Simulation summary

With r2SCAN, we obtain for the tetragonal (P42/nmc) phase of Hf0.5Zr0.5O2 doped with Sc on 12.5% of cation sites, with 3.12% of the O sites vacant for charge compensation (clamped to the polar phase's (111) plane at 0% biaxial strain, in its own lowest orientation, one quasi-random Hf14Zr14Sc4O62 cell) (remark: not checked against measurements) a smallest pseudocubic lattice constant of 5.073 Å, a second-longest pseudocubic lattice parameter of 5.077 Å and a max(apc, bpc, cpc) of 5.168 Å.
Calculations on Pbcn Hf0.5Zr0.5O2 (clamped to the polar phase's (001) plane at -2% biaxial strain, in its own lowest orientation, one quasi-random Hf16Zr16O64 cell) with LDA (remark: not checked against measurements) yield a smallest pseudocubic lattice constant of 4.897 Å, a second-longest pseudocubic lattice parameter of 5.094 Å and a max(apc, bpc, cpc) of 5.646 Å.
Calculations on tetragonal (P42/nmc) HfO2 co-doped with 6.25 at.% Al and 6.25 at.% Ta (cation basis) (stress-free, one quasi-random Hf28Al2Ta2O64 cell) with LDA (remark: not checked against measurements; the tetragonal cell is distorted, and is tetragonal only on average) yield a smallest pseudocubic lattice constant of 4.984 Å, a second-longest pseudocubic lattice parameter of 5.015 Å and a max(apc, bpc, cpc) of 5.147 Å.
Calculations on monoclinic (P21/c) ZrO2 (clamped to the polar phase's (001) plane at 0% biaxial strain, in its own lowest orientation) with LDA (remark: not checked against measurements) yield a smallest pseudocubic lattice constant of 5.016 Å, a second-longest pseudocubic lattice parameter of 5.213 Å and a max(apc, bpc, cpc) of 5.233 Å.
With LDA, we obtain for tetragonal (P42/nmc) ZrO2 with Ce on 6.25% of the cation sites (clamped to the polar phase's (001) plane at -2% biaxial strain, in its own lowest orientation, one quasi-random Zr30Ce2O64 cell) (remark: not checked against measurements) a smallest pseudocubic lattice constant of 4.942 Å, a second-longest pseudocubic lattice parameter of 5.087 Å and a max(apc, bpc, cpc) of 5.124 Å.
Calculations on antipolar Pbca ZrO2 co-doped with 12.5% Nb on the cation sublattice and 6.25% N on the anion sublattice (stress-free, one quasi-random Zr28Nb4O60N4 cell) with r2SCAN+rVV10 (remark: not checked against measurements) yield a smallest pseudocubic lattice constant of 5.011 Å, a second-longest pseudocubic lattice parameter of 5.074 Å and a max(apc, bpc, cpc) of 5.245 Å.
With PBEsol, we obtain for tetragonal (P42/nmc) HfO2 co-doped with 6.25 at.% Al and 6.25 at.% Nb (cation basis) (clamped to the polar phase's (001) plane at -2% biaxial strain, in its own lowest orientation, one quasi-random Hf28Al2Nb2O64 cell) (remark: not checked against measurements; the tetragonal cell is distorted, and is tetragonal only on average) a smallest pseudocubic lattice constant of 4.881 Å, a second-longest pseudocubic lattice parameter of 5.126 Å and a max(apc, bpc, cpc) of 5.255 Å.
With r2SCAN+rVV10, we obtain for antipolar Pbca HfO2 co-doped with 3.12% Gd on the cation sublattice and 1.56% F on the anion sublattice (stress-free, one quasi-random Hf31GdO63F cell) (remark: not checked against measurements) a smallest pseudocubic lattice constant of 5.004 Å, a second-longest pseudocubic lattice parameter of 5.063 Å and a max(apc, bpc, cpc) of 5.230 Å.
With HSE06, we obtain for P42/nmc-phase HfO2 with 12.5% Al and 6.25% Si cation substitution, compensated by vacancies on 3.12% of the O sites (stress-free, one quasi-random Hf26Al4Si2O62 cell) (remark: not checked against measurements; the tetragonal cell is distorted, and is tetragonal only on average) a smallest pseudocubic lattice constant of 5.001 Å, a second-longest pseudocubic lattice parameter of 5.027 Å and a max(apc, bpc, cpc) of 5.208 Å.
Calculations on the tetragonal (P42/nmc) phase of Hf0.5Zr0.5O2 doped with La on 6.25% of cation sites, with 1.56% of the O sites vacant for charge compensation (stress-free, one quasi-random Hf15Zr15La2O63 cell) with r2SCAN (remark: not checked against measurements; the tetragonal cell is distorted, and is tetragonal only on average) yield a smallest pseudocubic lattice constant of 5.129 Å, a second-longest pseudocubic lattice parameter of 5.130 Å and a max(apc, bpc, cpc) of 5.225 Å.
Calculations on monoclinic (P21/c) HfO2 with La on 18.8% of the cation sites and compensating vacancies on 4.69% of the O sites (stress-free, one quasi-random Hf26La6O61 cell) with r2SCAN+rVV10 (remark: not checked against measurements) yield a smallest pseudocubic lattice constant of 5.203 Å, a second-longest pseudocubic lattice parameter of 5.265 Å and a max(apc, bpc, cpc) of 5.341 Å.
With r2SCAN, we obtain for strontium-doped Hf0.5Zr0.5O2, monoclinic P21/c polymorph, 3.12% cation-site substitution, 1.56% of O sites vacant as compensation (clamped to the polar phase's (001) plane at -1% biaxial strain, in its own lowest orientation, one quasi-random Zr16Hf15SrO63 cell) (remark: not checked against measurements) a smallest pseudocubic lattice constant of 5.007 Å, a second-longest pseudocubic lattice parameter of 5.225 Å and a max(apc, bpc, cpc) of 5.348 Å.
With LDA, we obtain for lanthanum-doped Hf0.5Zr0.5O2, monoclinic P21/c polymorph, 12.5% cation-site substitution, 3.12% of O sites vacant as compensation (stress-free, one quasi-random Hf14Zr14La4O62 cell) (remark: not checked against measurements) a smallest pseudocubic lattice constant of 5.150 Å, a second-longest pseudocubic lattice parameter of 5.206 Å and a max(apc, bpc, cpc) of 5.280 Å.
Calculations on antipolar o-ZrO2 (Pbca) containing 3.12% Gd and 3.12% Sc on a cation basis plus compensating V_O on 1.56% of the O sublattice (stress-free, one quasi-random Zr30GdScO63 cell) with PBEsol (remark: not checked against measurements) yield a smallest pseudocubic lattice constant of 5.029 Å, a second-longest pseudocubic lattice parameter of 5.092 Å and a max(apc, bpc, cpc) of 5.251 Å.
With r2SCAN, we obtain for the tetragonal (P42/nmc) phase of Hf0.5Zr0.5O2 doped with Ca on 6.25% of cation sites, with 3.12% of the O sites vacant for charge compensation (clamped to the polar phase's (001) plane at -2% biaxial strain, in its own lowest orientation, one quasi-random Hf15Zr15Ca2O62 cell) (remark: not checked against measurements; the tetragonal cell is distorted, and is tetragonal only on average) a smallest pseudocubic lattice constant of 4.955 Å, a second-longest pseudocubic lattice parameter of 5.167 Å and a max(apc, bpc, cpc) of 5.209 Å.
With LDA, we obtain for monoclinic (P21/c) HfO2 with Y on 6.25% of the cation sites and compensating vacancies on 1.56% of the O sites (clamped to the polar phase's (001) plane at -1% biaxial strain, in its own lowest orientation, one quasi-random Hf30Y2O63 cell) (remark: not checked against measurements) a smallest pseudocubic lattice constant of 4.943 Å, a second-longest pseudocubic lattice parameter of 5.142 Å and a max(apc, bpc, cpc) of 5.271 Å.
With r2SCAN, we obtain for antipolar o-ZrO2 (Pbca) containing 6.25% Y and 6.25% Ga on a cation basis plus compensating V_O on 3.12% of the O sublattice (stress-free, one quasi-random Zr28Y2Ga2O62 cell) (remark: not checked against measurements) a smallest pseudocubic lattice constant of 5.075 Å, a second-longest pseudocubic lattice parameter of 5.124 Å and a max(apc, bpc, cpc) of 5.220 Å.
Calculations on antipolar orthorhombic (Pbca) HfO2 with Si on 6.25% of the cation sites, with the dopants filling adjacent cation planes in turn, normal to the polar phase's c axis (stress-free, Hf30Si2O64 cell) with r2SCAN+rVV10 (remark: not checked against measurements) yield a smallest pseudocubic lattice constant of 4.985 Å, a second-longest pseudocubic lattice parameter of 5.043 Å and a max(apc, bpc, cpc) of 5.233 Å.
Calculations on monoclinic (P21/c) HfO2 with La on 12.5% of the cation sites, Ti on 6.25% of the cation sites and compensating vacancies on 3.12% of the O sites (stress-free, one quasi-random Hf26La4Ti2O62 cell) with LDA (remark: not checked against measurements) yield a smallest pseudocubic lattice constant of 5.094 Å, a second-longest pseudocubic lattice parameter of 5.171 Å and a max(apc, bpc, cpc) of 5.255 Å.
Calculations on antipolar orthorhombic (Pbca) Hf0.5Zr0.5O2 with Pb on 6.25% of the cation sites and compensating vacancies on 3.12% of the O sites (stress-free, one quasi-random Hf15Zr15Pb2O62 cell) with PBEsol (remark: not checked against measurements) yield a smallest pseudocubic lattice constant of 4.994 Å, a second-longest pseudocubic lattice parameter of 5.101 Å and a max(apc, bpc, cpc) of 5.261 Å.
Calculations on the tetragonal (P42/nmc) phase of Hf0.5Zr0.5O2 doped with Bi on 18.8% of cation sites, with 4.69% of the O sites vacant for charge compensation (stress-free, one quasi-random Hf13Zr13Bi6O61 cell) with PBEsol (remark: not checked against measurements; the tetragonal cell is distorted, and is tetragonal only on average) yield a smallest pseudocubic lattice constant of 5.161 Å, a second-longest pseudocubic lattice parameter of 5.166 Å and a max(apc, bpc, cpc) of 5.191 Å.
With LDA, we obtain for monoclinic (P21/c) ZrO2 with Sc on 6.25% of the cation sites and Ta on 6.25% of the cation sites (stress-free, one quasi-random Zr28Sc2Ta2O64 cell) (remark: not checked against measurements) a smallest pseudocubic lattice constant of 5.069 Å, a second-longest pseudocubic lattice parameter of 5.165 Å and a max(apc, bpc, cpc) of 5.226 Å.
Calculations on the tetragonal (P42/nmc) phase of HfO2 doped with La on 6.25% of cation sites, with 1.56% of the O sites vacant for charge compensation (stress-free, one quasi-random Hf30La2O63 cell) with r2SCAN+rVV10 (remark: not checked against measurements; the tetragonal cell is distorted, and is tetragonal only on average) yield a smallest pseudocubic lattice constant of 5.112 Å, a second-longest pseudocubic lattice parameter of 5.117 Å and a max(apc, bpc, cpc) of 5.151 Å.
Calculations on Si-doped m-Hf0.5Zr0.5O2 (P21/c), 9.38 cat% Si (stress-free, one quasi-random Zr15Hf14Si3O64 cell) with PBEsol (remark: not checked against measurements; the monoclinic phase is strongly distorted) yield a smallest pseudocubic lattice constant of 5.082 Å, a second-longest pseudocubic lattice parameter of 5.090 Å and a max(apc, bpc, cpc) of 5.340 Å.